According to LDA, Ta2Nb3C2N3 in Amm2 (+1% biaxial strain in the (001) plane) has a density of states within about 0.2 eV of the Fermi level of 0.480 states/eV per atom, an energy relative to the unstrained cell of 4.998 meV/atom and a mean in-plane stress, positive in tension of 7.266 GPa.

According to LDA, Rb4PCl in P-6m2 has a density of states within about 0.2 eV of the Fermi level of 0.063 states/eV per atom.

At the PBE level, MnFe3B4 in Pm shows a density of states within about 0.2 eV of the Fermi level of 0.601 states/eV per atom, a spin polarisation near the Fermi level of -67.96 % and a largest spin moment on one atom of 1.673 μB.

According to LDA, zinc-blende TaN has a density of states within about 0.2 eV of the Fermi level of 0.600 states/eV per atom and a mean Fermi velocity of 4.052 10⁵ m/s.

At the r²SCAN level, Zn2SeTe in R-3m shows a density of states within about 0.2 eV of the Fermi level of 0.272 states/eV per atom and a mean Fermi velocity of 5.826 10⁵ m/s.

At the r²SCAN level, ZrTaSi2 in Pmm2 shows a density of states within about 0.2 eV of the Fermi level of 0.488 states/eV per atom and a mean Fermi velocity of 6.118 10⁵ m/s.

According to TPSS, delta-TiN (-3.6% strain applied along the [111] axis) has a density of states within about 0.2 eV of the Fermi level of 0.408 states/eV per atom, a mean Fermi velocity of 7.145 10⁵ m/s, an energy relative to the unstrained cell of 16.75 meV/atom and a uniaxial stress, positive in tension of -14.83 GPa.

According to PBEsol, In4LiF5 in R-3m (with the lattice vectors of Na4LiF5) has a density of states within about 0.2 eV of the Fermi level of 0.096 states/eV per atom.

At the PBEsol level, InBi in Pm-3m shows a density of states within about 0.2 eV of the Fermi level of 0.580 states/eV per atom, a mean Fermi velocity of 11.12 10⁵ m/s and an energy relative to the Immm structure of 35.63 meV/atom.

At the r²SCAN level, SbNbO4 in P4/mmm (remark: doubtful) shows a density of states within about 0.2 eV of the Fermi level of 0.285 states/eV per atom.

At the PBE level, Ga3PBiSb in P3m1 shows a density of states within about 0.2 eV of the Fermi level of 0.093 states/eV per atom.

At the LDA level, TiSSe in P3m1 shows a density of states within about 0.2 eV of the Fermi level of 0.270 states/eV per atom and a mean Fermi velocity of 3.721 10⁵ m/s.

According to PBEsol, Pt in Fm-3m (ε_biax = +0.8% in the (001) plane) has a density of states within about 0.2 eV of the Fermi level of 1.790 states/eV per atom, a mean Fermi velocity of 4.280 10⁵ m/s, an energy relative to the unstrained cell of 1.386 meV/atom and a mean in-plane stress, positive in tension of 1.936 GPa.

According to PBEsol, NiSc2O4 in I4/mmm has a density of states within about 0.2 eV of the Fermi level of 0.209 states/eV per atom, a spin polarisation near the Fermi level of -46.81 % and a largest spin moment on one atom of 0.448 μB.

At the PBE level, SnSi6C3 in Cm shows a density of states within about 0.2 eV of the Fermi level of 0.211 states/eV per atom.

At the PBE level, CrW3C2N2 in Fmm2 (-2.4% biaxial strain in the (001) plane) shows a density of states within about 0.2 eV of the Fermi level of 0.376 states/eV per atom, an energy relative to the unstrained cell of 32.82 meV/atom and a mean in-plane stress, positive in tension of -23.20 GPa.